{"compound": "amorphous Al2O3 with 7.2 F/nm²", "system": "reaction Al* + 3 F* + H2(g) → Al vacancy + AlHF2(g) + HF(g) at a top Al atom (originally bonded to 2 O and 2 F), in-plane supercell area: 1.11 nm2", "method": "r²SCAN+rVV10", "remark": "this method missed its lab check on which materials etch; one patch of a glass that a learned potential made; the surface is metastable, as it has a lower form", "overall reaction energy per atom removed [eV]": 4.95}
{"compound": "bulk LiF", "space_group": "Fm-3m", "system": "etch reaction LiF(s) + HCl(g) → LiCl(g) + HF(g)", "method": "HSE06-D3(BJ)//r²SCAN+rVV10", "remark": "only r2SCAN+rVV10 has a lab check's verdict", "overall reaction energy per atom removed [eV]": 2.70}
{"compound": "MgF2(110)", "system": "reaction Mg* + 2 F* + HCl(g) → Mg vacancy + MgFCl(g) + HF(g) at a top Mg atom (originally bonded to 5 F), 1.58 nm² cell", "method": "RPBE//r²SCAN+rVV10", "remark": "r2SCAN+rVV10 missed its lab check on which materials etch", "overall reaction energy per atom removed [eV]": 4.19}
{"compound": "F-terminated bixbyite Y2O3(111) (3.1 F nm⁻²)", "system": "reaction Y* + 3 F* + 2 SiCl4(g) → Y vacancy + YFCl2(g) + 2 SiFCl3(g) at a top Y atom (originally bonded to 3 O and 3 F), in-plane supercell area: 1.94 nm2", "method": "RPBE//r²SCAN+rVV10", "remark": "r2SCAN+rVV10 missed its lab check on which materials etch", "overall reaction energy per atom removed [eV]": 5.31}
{"compound": "fluorinated rutile SnO2(110) surface with F coverage of 9.3 nm⁻²", "system": "reaction Sn* + 4 F* + 4 Hacac(g) → Sn vacancy + Sn(acac)4(g) + 4 HF(g) at a top Sn atom (originally bonded to 5 O and 1 F), in-plane supercell area: 1.29 nm2", "method": "RPBE//r²SCAN+rVV10", "remark": "r2SCAN+rVV10 missed its lab check on which materials etch; sensitive to the slab's thickness", "overall reaction energy per atom removed [eV]": 4.82}
{"compound": "Mo(110) surface with an adatom", "system": "reaction Mo* + 2 Hhfac(g) → Mo(hfac)2(g) + H2(g) at the added Mo atom (originally bonded to 4 Mo), in-plane supercell area: 1.75 nm2", "method": "rev-vdW-DF2//r²SCAN+rVV10", "remark": "not checked against measurements; another spin state is close in energy", "overall reaction energy per atom removed [eV]": 0.79}
{"compound": "five-coordinate site of α-AlF3(01-12)", "system": "reaction Al* + 3 F* + 3 C2H6(g) → Al vacancy + Al(C2H5)3(g) + 3 HF(g) at a top Al atom (originally bonded to 5 F), in-plane supercell area: 1.92 nm2", "method": "ωB97M-V//r²SCAN+rVV10", "remark": "r2SCAN+rVV10 missed its lab check on which materials etch", "overall reaction energy per atom removed [eV]": 11.54}
{"compound": "β-ZrF4(100) slab with one ZrF4 unit added", "system": "reaction Zr* + 4 F* + 2 Hacac(g) → ZrF2(acac)2(g) + 2 HF(g) at the added Zr atom (originally bonded to 6 F), in-plane supercell area: 1.54 nm2", "method": "RPBE//r²SCAN+rVV10", "remark": "r2SCAN+rVV10 missed its lab check on which materials etch", "overall reaction energy per atom removed [eV]": 0.10}